DFT results

## monoclinic Ba4 P1 Pt1 [C2/c, #15], (001)-oriented surface, t_film = 9.5 Å
HSE06 hybrid DFT results
E_vac − E_F: 2.30 eV

## hexagonal Hf1 In1 Pd1 [P-62m, #189], (10-10)-oriented surface, t_film = 13.1 Å
r2SCAN+SOC results
E_vac − E_F: 4.26 eV

## tetragonal Hf4 Ni1 Sn1 [P4/mcc, #124], (101)-oriented surface, t_film = 4.2 Å
vdW-DF3-opt2 results
E_vac − E_F: 4.25 eV

## Pt1 Sc2 Sn1, (110) slab, thickness: approx. 9 Å, indexing: ordered cell, substitution: Y for outermost Sc
DFT (PBEsol) results
E_vac − E_F: 3.36 eV

## Ba3 Ga2, (110) slab, approximately 12 Å thick, with Sr on the outermost Ba sites
DFT (PBEsol) results
E_vac − E_F: 2.51 eV

## tetragonal Nb1 Ti1 [P4/mmm, #123], (110)-oriented surface, t_film = 14.5 Å
HSE12 results
E_vac − E_F: 4.84 eV

## cubic barium disilicide [P4_332, #212], (001)-oriented surface, t_film = 5.0 Å
DFT (PBEsol) results
E_vac − E_F: 3.13 eV

## tetragonal In1 Nb1 Zr2 [P4/mmm, #123], (110)-oriented surface, t_film = 12.4 Å
HSE06 hybrid DFT results
E_vac − E_F: 4.28 eV